1. 3R-MoS2 (R3m), Cr on Mo's site: r2SCAN+rVV10 with HSE06 band edges (remark: this method missed its lab check on levels) no-phonon line energy for hole trapping by the defect in charge state -1 1.05 eV, relaxation energy E_rel (hole capture, initial charge -1) 0.13 eV, average vibrational quantum for hole capture by a center of charge -1 31 meV, lower limit of the Huang-Rhys parameter for hole capture at q = -1 4.1, classical barrier for nonradiative hole capture in charge state -1 1.66 eV, photoluminescence linewidth at 300 K for recombination of a valence-band hole with the defect in charge state -1 0.20 eV
2. the reaction H2O* → OH* + H* on Al/Ni-terminated NiAl(110) precovered with 10.7 O per nm², 0.94 nm² cell: rev-vdW-DF2 (remark: not checked against measurements; the surface itself rearranges; an adsorbed state may be short-lived) energy of reaction with all species adsorbed separately -0.32 eV
3. an isolated pair of neutral Sr and Sb atoms, lowest electronic state found, relative to the separate atoms: scalar-relativistic MP2 (remark: not checked against measurements) interaction energy at a separation of 1.5 Å 37.67 eV, interaction energy at a separation of 1.6 Å 26.25 eV, interaction energy at a separation of 1.8 Å 12.89 eV, interaction energy at a separation of 2 Å 6.248 eV, interaction energy at a separation of 2.2 Å 2.731 eV, interaction energy at a separation of 2.4 Å 1.074 eV
4. amorphous InGaZnO4 of low density (5.53 g/cm³), O atom (bonded to 1 In, 1 Ga and 1 Zn; 2.75 Å from the defect) at an O vacancy holding two H (charge 0; as two H on metals; the missing O was bonded to 1 Ga and 2 Zn; nearest metals Zn at 1.7 Å, Ga at 2.2 Å, Zn at 2.6 Å, Zn at 3.3 Å and Ga at 3.7 Å): HSE06 on r2SCAN geometries (remark: such values missed their lab check; a learned potential made the glass; includes a lasting rearrangement of the glass) ¹⁷O quadrupole coupling C_Q (eQV_zz/h) 4.32 MHz
5. bond-breaking step that turns adsorbed CH3CCH3 into adsorbed CH3CCH2 plus hydrogen adatom on N/Ti-terminated TiN(100): optB88-vdW//rev-vdW-DF2 (remark: not checked against measurements) energy of reaction with all species adsorbed separately 0.20 eV
6. Al0.67Sc0.33N (wurtzite), B content 4.17% of cation sites, zero pressure, single Al30Sc16B2N48 SQS realization, uniform (no nucleation or domain walls) switching through the layered hexagonal structure: DFT (LDA) (remark: not checked against measurements) polarization reversal barrier 75.0 meV per formula unit, energy of the switched state relative to the initial state, with the dopant sites unchanged 2.7 meV per formula unit
7. (110)-oriented germanium with hydrogen surface termination outside the reaction site, band of the antisymmetric Ge-H stretch of GeH3 bonded to Ge (2 modes per cell) at the reacting site before the step GeH3* → GeH* + H2(g) (at two bonded surface atoms (Ge-GeH3 and Ge-H)), cell area 1.4 nm²: DFT-PBEsol (remark: not checked against measurements) infrared intensity I⊥ (per cell, field perpendicular to the surface plane) 1.7 km/mol
8. bare tungsten(110), reaction [C8H20NSi]* + Hf(NMe2)4 → NMe2* + [C8H20NSi]Hf(NMe2)3* (Hf(NMe2)4 = tetrakis(dimethylamido)hafnium) at a full inhibitor layer of butyl(dimethylamino)dimethylsilane (bound by SiMe2(nBu)(NMe2) → SiC8H20N* + ½ H2; 2.0 per nm²), less one molecule per cell,, 1.48 nm² supercell: r2SCAN+rVV10 (remark: not checked against measurements; an unconfirmed saddle) ETS − E(separated reactants) 1.17 eV, activation energy Ea referenced to the adsorbed state 2.04 eV
9. Rh2Ta (Pnma, no. 62), r2SCAN-relaxed structure, b < a < c: r2SCAN+SOC areal ballistic conductance for transport normal to the (111) plane 0.281 ×10¹⁵ S/m²
10. Cl-covered Co(0001) (4.8 Cl atoms per nm² on the terrace), etch step *CoCl2 + *Cl → CoCl3(g) (the Co is an adatom, and takes Cl from the terrace), 0.84 nm² surface cell: r2SCAN+rVV10 (remark: not checked against measurements) E_rxn to the adsorbed product state -0.15 eV
11. SiClF3(ads) → SiF3(ads) + Cl(ads) on hexagonal MoSi2(10-11) (Si termination): RPBE//rev-vdW-DF2 ETS − E(gas-phase reactant) 1.09 eV
12. a free-standing (001) film of 6 cation layers cut from monoclinic (P21/c) HfO2, 2×1 cell, bare, doped with 2 N for O and 1 O vacancy per 53 Å² cell, dopants in the second cation layer: r2SCAN+rVV10 (remark: not checked against measurements) dissolution energy of N from NH3 with formation of H2O 3.418 eV per N, Δ(E_vac,near − E_vac,far) on doping (faces near to and far from the dopants) -0.19 eV
13. bare copper(111), reaction [C2H5O]* + Hf(OtBu)4 → OtBu* + [C2H5O]Hf(OtBu)3 (Hf(OtBu)4 = tetrakis(tert-butoxo)hafnium) at a full inhibitor layer of ethanol (bound by EtOH → C2H5O* + ½ H2; 4.7 per nm²), less one molecule per cell,, 1.48 nm² supercell, gas pressure 10 Pa: transition-state theory on rev-vdW-DF2//r2SCAN+rVV10 (remark: not checked against measurements; from a constrained structure, not a true saddle; with estimated vibrations) Arrhenius activation energy referenced to the adsorbed state at 250 °C 1.22 eV, decadic logarithm of the rate coefficient in s⁻¹ for reaction out of the adsorbed state at 250 °C 0.9, log10(k_rev/s⁻¹) at 250 °C 0.2, log10 of the reaction probability at 250 °C -13.5
14. one N atom replacing one O atom in amorphous In-Ga-Zn oxide (In:Ga:Zn atomic ratio 1:2:1), on the oxygen site formerly bound to gallium at 1.88 Å, zinc at 2.03 and 2.12 Å and indium at 2.32 Å: DFT-HSE06 (remark: a learned potential made the glass; not checked against measurements, and a related check on crystals missed; a single hole may be bound too weakly; one site in one model) Ec − ε(+/0) 1.17 eV, Ec − ε(0/−) 1.65 eV, ε(+/0) − Ev 1.56 eV, ε(0/−) − Ev 1.09 eV
15. bulk ZnO (P63mc) in which scandium occupies 6.25% of the zinc positions (impurity density 2.6×10²¹ cm⁻³), periodic neutral impurities, r2SCAN lattice of the undoped host, spin-orbit coupling neglected: LAK on r2SCAN geometries (remark: not checked against measurements) dopant-induced VB edge shift (host-core reference) -0.015 eV, Bloch character retained by the valence band edge 75 %, VBM weight on Sc 0.1 %, CBM shift upon doping, with host-core alignment 0.036 eV, unfolded weight at the conduction band edge Ec 97 %, Sc-projected weight of the conduction-band edge 2.4 %
16. Si(110), with one F on each top Si atom, etch step (*Si)SiF3 + HF(g) → *SiH + SiF4(g) (HF breaking the last Si-Si back bond; once the site has reacted with 2 F2), 1.25 nm² cell: r2SCAN+rVV10 (remark: not checked against measurements) reactant adsorption energy (negative if bound) -0.29 eV
17. gas-phase ion-pair formation e⁻ + SiI(OMe)3 → SiI(OMe)2⁻ + OCH3⁺ (rearranged) + e⁻: r2SCAN-D4//ωB97X-D3(BJ) (remark: not checked against measurements) thermodynamic energy threshold E_thr at 0 K 10.03 eV
18. hexagonal CdS, P_Cd center: r2SCAN+rVV10 with HSE06 band edges (remark: an unsure finite-size correction) ZPL (e⁻ capture at q = +3) 1.32 eV, lattice relaxation energy for electron capture by the +3 charge state 0.71 eV, average phonon energy for electron capture in charge state +3 25 meV, lower-bound Huang-Rhys factor for capture of an electron by the defect with charge +3 28.5, classical electron capture barrier for charge state +3 0.13 eV, 300 K emission peak width (FWHM) for capture of a CBM electron by the +3 charge state 0.47 eV
19. fluorine ad-atom on a single freestanding sheet of 2H-phase WSe2: r2SCAN+rVV10 (remark: not checked against measurements) defect formation energy in the neutral charge state, with the chemical potential set by F2 gas -0.67 eV
20. a-Al2O3 with a surface OH coverage of 7.2 per nm², MoO2Cl2 adsorbed on a full inhibitor layer of isopropanol (bound by iPrOH + OH* → C3H7O* + H2O; 3.6 per nm²), 1.11 nm² supercell, gas pressure 10 Pa: transition-state theory on HSE06-D3(BJ)//r2SCAN+rVV10 (remark: not checked against measurements; one patch of a glass that a learned potential made; the slab has a lower form; with estimated vibrations) log10(equilibrium coverage) of the molecularly adsorbed species at 400 °C, as a fraction of sites and with reactions neglected -10.1
21. oxygen at the asymmetric (9 -5 -4 -3)/(-3 8 -5 -7) grain boundary with 77° misorientation in hexagonal close-packed ruthenium, lowest configuration found in the search, areal density 4.35 solute atoms/nm²: RPBE (remark: not checked against measurements) E_seg relative to the most stable site in bulk Ru, averaged per solute atom (negative if bound) -2.29 eV
22. hydroxylated α-cristobalite SiO2(101) (single silanols, 4.9 OH/nm²), gain peak (mostly the O-H stretch of OH bonded to Hf) in the infrared difference spectrum (after less before, reacting groups only, field normal to the surface, 20 cm-1 line width) of the step O-HfCl3* + H2O → O-HfCl2(OH)* + HCl (earlier: HfCl4 binds at O-H and loses Cl as HCl), cell area 1.6 nm²: r2SCAN+rVV10 (remark: such values missed their lab check in r2SCAN+rVV10; the product may have lower forms) ω_harm 3804 1/cm
23. CH2CHCCH(ads) on PtSi(011) (b < a < c setting) with outermost Si layer: rev-vdW-DF2 (remark: this method missed its lab check on binding energies) ΔG_ads (harmonic approximation, 200 °C, 10 Pa) -1.42 eV, ΔG_ads (harmonic approximation, 300 °C, 10 Pa) -1.13 eV, ΔG_ads (harmonic approximation, 400 °C, 10 Pa) -0.84 eV
24. dissociation step *CH3CH2C(O)CCCHCHC → *CH3CH2C(C)O + *CCHCHC on the (321) facet of Mo: harmonic transition-state theory on r2SCAN+rVV10//rev-vdW-DF2 (remark: the same calculation in rev-vdW-DF2 missed its lab check on barriers) decadic logarithm of the forward rate coefficient in s⁻¹ at 200 °C 2.8, decadic logarithm of the forward rate coefficient in s⁻¹ at 300 °C 4.6, decadic logarithm of the forward rate coefficient in s⁻¹ at 400 °C 5.8, lg(k_rev/s⁻¹) at 300 °C, site-normalised, unit coverages -0.7